Q: What does RPBE give for hexagonal SiC [P6₃mc] (4H polytype, in compression along [0001], other stresses relaxed) (remark: past the first instability in r2SCAN)?
A: The true compressive stress at 24% compression is 85.8 GPa, the true compressive stress at 26% compression is 86.7 GPa, the true compressive stress at 28% compression is 87.4 GPa and the true compressive stress at 30% compression is 88.1 GPa.

Task: estimate the PBEsol result for CoSi2 [Fm-3m] (fluorite-type structure, in compression along [111], other stresses relaxed) (remark: past the first instability in r2SCAN).
Answer: true compressive stress at 8% compression 24.5 GPa, true compressive stress at 10% compression 31.9 GPa, true compressive stress at 12% compression 39.5 GPa, true compressive stress at 14% compression 48.8 GPa, true compressive stress at 16% compression 55.7 GPa and true compressive stress at 18% compression 57.8 GPa

Q: What does r2SCAN give for hexagonal GaN [P6₃mc] (wurtzite structure, in compression along [2-1-10], other stresses relaxed) (remark: past the first instability in r2SCAN)?
A: The true compressive stress at 26.8% compression is 161.2 GPa and the true compressive stress at 27.4% compression is 161.5 GPa.

Task: estimate the r2SCAN result for MoSi2 [I4/mmm] (C11b structure, in compression along [100], other stresses relaxed) (remark: past the first instability in r2SCAN).
Answer: true compressive stress at 12% compression 50.2 GPa, true compressive stress at 14% compression 56.0 GPa, true compressive stress at 15.1% compression 57.1 GPa, true compressive stress at 16% compression 56.3 GPa, true compressive stress at 16.2% compression 23.6 GPa and true compressive stress at 16.5% compression 19.1 GPa

Task: estimate the r2SCAN result for hexagonal Ru [P6₃/mmc] (in compression along [2-1-10], other stresses relaxed).
Answer: true compressive stress at 12% compression 97.8 GPa

Q: What does PBEsol give for cubic Ir [Fm3̄m] (in compression along [110], other stresses relaxed) (remark: past the first instability in r2SCAN)?
A: The true compressive stress at 19% compression is 197.0 GPa, the true compressive stress at 20% compression is 208.2 GPa, the true compressive stress at 21% compression is 231.9 GPa and the true compressive stress at 22% compression is 262.6 GPa.

Q: What does PBEsol give for cubic GaAs [F4̄3m] (in compression along [110], other stresses relaxed)?
A: The true compressive stress at 12% compression is 17.4 GPa and the true compressive stress at 14% compression is 20.0 GPa.

Q: What does PBEsol give for cubic RuAl [Pm3̄m] (in compression along [111], other stresses relaxed) (remark: past the first instability in r2SCAN)?
A: The true compressive stress at 12% compression is 72.0 GPa, the true compressive stress at 14% compression is 91.6 GPa, the true compressive stress at 16% compression is 113.8 GPa, the true compressive stress at 18% compression is 138.4 GPa, the true compressive stress at 20% compression is 166.4 GPa and the true compressive stress at 22% compression is 199.0 GPa.

Task: estimate the PBEsol result for cubic TiN [Fm3̄m] (in compression along [110], other stresses relaxed).
Answer: true compressive stress at 0.8% compression 3.89 GPa, true compressive stress at 2% compression 9.92 GPa, true compressive stress at 4% compression 20.4 GPa, true compressive stress at 6% compression 31.3 GPa, true compressive stress at 8% compression 43.6 GPa and true compressive stress at 10% compression 57.7 GPa